Simulation summary

compound; symmetry; case; theory; result
MgZrTiO5; No. 36; -; r2SCAN meta-GGA; longest Ti bond length in the first coordination shell 2.182 angstrom
Ti6HfNb2In3; No. 65; +1.2% biaxial strain in the (001) plane; r2SCAN meta-GGA; "longest Ti bond length in the first coordination shell 3.481 angstrom; lattice strain perpendicular to the (001) planes -1.406 %"
C49 TiSi2; -; -2% biaxial strain in the (100) plane; r2SCAN meta-GGA; "longest Ti bond length in the first coordination shell 2.793 angstrom; lattice strain perpendicular to the (100) planes 1.206 %"